Calculated properties

Q: What does B2GP-PLYP-D3(BJ)//ωB97X-D3(BJ) give for the reaction Al(OH)(g) + e⁻ → Al(g) + OH⁺(g) + 2e⁻ (remark: not checked against measurements)?
A: The thermochemical threshold energy at 0 K is 18.51 eV.

Task: estimate the B2GP-PLYP-D3(BJ)//ωB97X-D3(BJ) result for the gas-phase dissociative electron attachment e⁻ + InMe3(NCMe) → InMe2(NCMe) + CH3⁻ (NCMe: acetonitrile) (remark: not checked against measurements).
Answer: thermochemical threshold energy at 0 K 2.80 eV

Q: What does PBE0-D3(BJ)//ωB97X-D3(BJ) give for dissociative electron capture by SnH to give Sn + H⁻ in the gas phase (remark: not checked against measurements; an atom's spin-orbit lowering may be too small)?
A: The thermochemical threshold energy at 0 K is 1.88 eV.

Q: What does PBE0-D3(BJ)//ωB97X-D3(BJ) give for the reaction Ir(CO)(g) + e⁻ → Ir(g) + CO⁺(g) + 2e⁻ (remark: not checked against measurements)?
A: The thermochemical threshold energy at 0 K is 16.80 eV.

Q: What does r2SCAN-D4//ωB97X-D3(BJ) give for the gas-phase dissociative electron attachment e⁻ + MoCpCl(CO)2 → MoCp(CO)2⁻ + Cl (remark: not checked against measurements; a ground state's spin is unsure)?
A: The thermochemical threshold energy at 0 K is 2.35 eV.

Task: estimate the CCSD(T)//ωB97X-D3(BJ) result for the GeH⁻ + Cl dissociation channel of electron attachment to an isolated GeHCl molecule (remark: not checked against measurements).
Answer: thermochemical threshold energy at 0 K 2.82 eV

Q: What does PBE0-D3(BJ)//ωB97X-D3(BJ) give for the gas-phase dissociative ionization e⁻ + Sn(nBu)Cl3 → Sn(nBu)Cl2 + Cl⁺ + 2 e⁻ (remark: not checked against measurements)?
A: The thermochemical threshold energy at 0 K is 16.70 eV.

Task: estimate the r2SCAN-D4//ωB97X-D3(BJ) result for the dissociative attachment process e + CH3Cl → Cl⁻ + CH3 in the gas phase (remark: not checked against measurements).
Answer: thermochemical threshold energy at 0 K -0.18 eV